Computed values

Br6 La1 Tl1 in F222 was studied in r2SCAN+rVV10, where its net magnetic moment μ equals 0.0 μB per atom.
Within DFT (r2SCAN), Ag2 F6 Na1 in P1 is found to have a net magnetic moment μ of 0.0 μB per atom.
B3 Cr1 O6 in P6$_3$/mmc was studied in r2SCAN+U, where its net magnetic moment μ equals 0.0 μB per atom.
Within vdW-DF3-opt2, Br7 Ir3 S1 in P3m1 is found to have a net magnetic moment μ of 0.0 μB per atom.
Ir1 Mn1 Si1 in Pnma was studied in DFT (r2SCAN), where its net magnetic moment μ equals 0.0 μB per atom.
Within HSEsol, Cl5 In1 Pb2 in Amm2 is found to have a net magnetic moment μ of 0.0 μB per atom.
CaNiSb in Pnma was studied in DFT (r2SCAN), where its net magnetic moment μ equals 0.0 μB per atom.
HfF4 in Cmcm was studied in DFT (r2SCAN), where its net magnetic moment μ equals 0.0 μB per atom.